Relaxed structures from a DFT study of S on As's site in free-standing monolayer arsenene (buckled honeycomb)

They can include metastable forms and reference structures, such as a clean host or a free molecule. Learned potentials proposed many of the starting structures, and made any amorphous part.

A slab (As71S, charge -1), relaxed in HSE06:
72
Lattice="21.3954 0 0 -10.6977 18.5289 0 0 0 17" pbc="T T F"
As -6.756 18.312 7.292
As 7.123 0.047 7.725
As -5.393 15.426 7.725
As -1.807 15.455 7.701
As 10.726 0.023 7.763
As 8.917 3.081 7.837
As -3.572 12.317 7.763
As 0.007 12.341 7.763
As 3.59 12.339 7.833
As -7.124 12.355 7.837
As 1.797 15.441 7.763
As 14.305 0.022 7.857
As 5.293 3.12 7.855
As 12.485 3.103 7.896
As 7.126 6.158 7.91
As 10.699 6.188 7.916
As -1.781 9.219 7.856
As 1.791 9.232 7.887
As 5.347 9.238 7.901
As 8.921 9.261 7.911
As 12.471 9.258 7.916
As 16.036 9.254 7.895
As 7.154 12.368 7.901
As 10.71 12.367 7.91
As 5.381 15.451 7.887
As 12.425 15.473 7.855
As 17.843 0.021 8.002
As 16.056 3.105 8
As 3.507 6.11 8
As -0.011 6.155 8.001
As 14.257 6.18 7.962
As 17.82 6.16 8
As 8.943 15.525 8.001
As -1.774 3.083 8.149
As 0.099 0.123 8.259
As 1.726 2.941 8.258
As 5.242 0.933 8.989
As -3.605 16.493 9.047
As -7.102 16.611 8.989
As -1.792 13.404 9.082
As 1.773 13.388 9.134
As -0.023 16.467 9.082
As 8.966 1.006 9.157
As 12.473 1 9.191
As 7.125 4.066 9.22
As 10.667 4.1 9.24
As -3.544 10.316 9.19
As -0.01 10.317 9.18
As 3.563 10.303 9.231
As 14.263 10.33 9.239
As -5.303 13.35 9.157
As 5.339 13.38 9.231
As 12.523 13.413 9.22
As 3.541 16.467 9.18
As 16.019 1.017 9.314
As 14.23 4.116 9.316
As -1.786 7.236 9.314
As 1.762 7.231 9.335
As 5.343 7.179 9.281
As 8.904 7.201 9.274
As 12.461 7.217 9.3
As 16.031 7.236 9.316
As 7.13 10.295 9.255
As 10.696 10.305 9.274
As 8.935 13.4 9.281
As 7.1 16.476 9.335
As 3.618 4.065 9.402
As 17.791 4.14 9.42
As 10.769 16.452 9.402
As 19.551 1.008 9.492
As -0.012 4.182 9.491
S 1.458 1.217 9.708

A slab (As71S, charge +1), relaxed in rev-vdW-DF2:
72
Lattice="21.5585 0 0 -10.7793 18.6702 0 0 0 17" pbc="T T F"
As 10.774 6.221 7.734
As 14.377 6.221 7.733
As 12.576 9.341 7.734
As -1.799 3.113 7.808
As 1.797 3.127 7.817
As 5.394 3.113 7.811
As 8.978 3.107 7.77
As 12.576 3.102 7.753
As 16.174 3.106 7.768
As -3.585 6.222 7.768
As 0.032 6.218 7.831
As 3.562 6.218 7.832
As 7.178 6.222 7.771
As -5.38 9.34 7.753
As -1.778 9.337 7.819
As 5.372 9.337 7.82
As 8.974 9.34 7.755
As -7.183 12.454 7.77
As -3.583 12.462 7.819
As 7.177 12.462 7.82
As 10.777 12.454 7.77
As -8.982 15.554 7.81
As -5.378 15.589 7.831
As 8.972 15.589 7.831
As -3.614 18.646 7.831
As 7.207 18.645 7.83
As -7.172 18.663 7.817
As -0.008 18.654 7.818
As 3.601 18.654 7.818
As 10.767 18.662 7.816
As 1.797 9.338 7.857
As 0.004 12.448 7.863
As 3.589 12.449 7.863
As -1.793 15.556 7.855
As 1.797 15.554 7.862
As 5.387 15.556 7.856
S 1.796 1.037 8.988
As 10.785 4.156 9.145
As 14.367 4.156 9.144
As 8.991 7.262 9.146
As 12.576 7.261 9.123
As 16.161 7.262 9.145
As 10.782 10.364 9.146
As 14.37 10.364 9.145
As 5.377 1.055 9.232
As 8.973 1.055 9.197
As 12.575 1.055 9.189
As 16.178 1.055 9.196
As 19.775 1.055 9.23
As -0.01 4.129 9.231
As 3.603 4.129 9.232
As 7.205 4.159 9.183
As 17.948 4.159 9.18
As -1.807 7.243 9.197
As 5.401 7.244 9.2
As -3.609 10.364 9.19
As 7.202 10.364 9.192
As -5.41 13.484 9.198
As 9.004 13.484 9.198
As 12.576 13.463 9.182
As -7.208 16.598 9.231
As 0 16.605 9.249
As 3.594 16.605 9.25
As 10.802 16.597 9.232
As 1.796 7.261 9.256
As -0.007 10.367 9.251
As 3.601 10.367 9.252
As -1.804 13.48 9.25
As 1.796 13.484 9.267
As 5.398 13.48 9.251
As -3.591 16.595 9.254
As 7.185 16.596 9.254

A slab (As71S, net moment 1 μB), relaxed in rev-vdW-DF2:
72
Lattice="21.5585 0 0 -10.7793 18.6702 0 0 0 17" pbc="T T F"
As -6.938 18.528 7.64
As 7.199 0 7.809
As 10.791 0.002 7.8
As 14.385 0.007 7.838
As 8.978 3.104 7.828
As 12.57 3.116 7.833
As 10.77 6.228 7.837
As 14.362 6.229 7.849
As -1.796 9.32 7.838
As 8.978 9.338 7.847
As 12.567 9.341 7.837
As 16.162 9.337 7.832
As -3.589 12.435 7.8
As 0.012 12.435 7.813
As -7.182 12.455 7.828
As -5.384 15.548 7.809
As -1.791 15.555 7.789
As 1.812 15.553 7.813
As 17.956 0.006 7.905
As 5.364 3.103 7.863
As 16.166 3.122 7.881
As -0.011 6.228 7.905
As 3.55 6.174 7.922
As 7.173 6.21 7.856
As 17.955 6.221 7.881
As 1.805 9.315 7.871
As 5.379 9.319 7.871
As 3.608 12.438 7.85
As 7.194 12.463 7.871
As 10.784 12.464 7.856
As -8.988 15.586 7.863
As 5.41 15.561 7.871
As 9.003 15.62 7.922
As 0.021 0.082 8.022
As 1.736 3.051 8.023
As 19.752 3.117 7.968
As 5.38 0.987 9.193
As 9.017 1.027 9.214
As 12.569 1.032 9.214
As 7.185 4.127 9.238
As 10.767 4.147 9.223
As 14.348 4.157 9.247
As 8.976 7.259 9.238
As 12.561 7.269 9.233
As 16.15 7.278 9.246
As -3.592 10.381 9.214
As -0.006 10.375 9.228
As 10.777 10.379 9.238
As 14.368 10.384 9.222
As -5.365 13.46 9.214
As -1.794 13.483 9.187
As 1.796 13.484 9.216
As 12.594 13.496 9.238
As -7.148 16.63 9.193
As -3.585 16.591 9.19
As 0.002 16.593 9.187
As 3.587 16.599 9.228
As 16.145 1.044 9.269
S 1.584 1.159 9.345
As 3.602 4.096 9.336
As 17.928 4.17 9.308
As 5.384 7.235 9.267
As -1.814 7.278 9.269
As 1.778 7.266 9.303
As 3.593 10.374 9.26
As 7.19 10.37 9.251
As 5.388 13.483 9.26
As 9.002 13.501 9.267
As 7.172 16.609 9.303
As 10.829 16.614 9.336
As 19.712 1.038 9.36
As -0.026 4.191 9.36

A slab (As71S, charge -1), relaxed in rev-vdW-DF2:
72
Lattice="21.5585 0 0 -10.7793 18.6702 0 0 0 17" pbc="T T F"
As -6.818 18.457 7.307
As 7.158 0.04 7.714
As 10.794 0.023 7.696
As -3.606 12.423 7.695
As 0.005 12.437 7.693
As -5.44 15.563 7.716
As -1.832 15.579 7.657
As 1.807 15.559 7.693
As 14.421 0.014 7.772
As 5.337 3.138 7.837
As 8.98 3.102 7.778
As 12.578 3.125 7.802
As 10.782 6.239 7.841
As -1.785 9.286 7.771
As 1.806 9.299 7.82
As 5.39 9.307 7.838
As 8.992 9.33 7.846
As 12.564 9.325 7.841
As 16.159 9.327 7.802
As 3.618 12.432 7.764
As -7.179 12.454 7.779
As 7.211 12.461 7.838
As 5.426 15.568 7.82
As 12.528 15.591 7.839
As 17.989 0.014 7.936
As 16.183 3.124 7.907
As -0.001 6.196 7.936
As 7.182 6.203 7.858
As 14.365 6.227 7.868
As 17.962 6.205 7.907
As 10.795 12.461 7.859
As 3.536 6.154 7.955
As 9.015 15.642 7.956
As -1.778 3.101 8.08
As 0.109 0.114 8.219
As 1.752 2.96 8.219
As 5.28 0.946 9.026
As -1.806 13.501 9.05
As -0.02 16.595 9.05
As -7.162 16.737 9.028
As 9.049 1.026 9.143
As 12.569 1.01 9.131
As -3.573 10.392 9.131
As -0.011 10.394 9.135
As -5.347 13.432 9.144
As 1.786 13.49 9.092
As -3.624 16.614 9.065
As 3.568 16.594 9.135
As 7.194 4.102 9.207
As 10.756 4.128 9.19
As 14.34 4.145 9.248
As 8.981 7.257 9.24
As 12.562 7.268 9.25
As 16.157 7.291 9.247
As 3.592 10.383 9.193
As 7.186 10.372 9.221
As 10.782 10.376 9.24
As 14.379 10.403 9.19
As 5.379 13.48 9.193
As 12.62 13.5 9.209
As 16.142 1.025 9.26
As 5.389 7.24 9.257
As -1.8 7.29 9.26
As 1.773 7.289 9.307
As 9.001 13.495 9.258
As 7.149 16.602 9.308
As 3.647 4.104 9.401
As 17.925 4.173 9.359
As 10.845 16.572 9.402
As 19.703 1.02 9.464
As -0.014 4.209 9.464
S 1.49 1.214 9.693
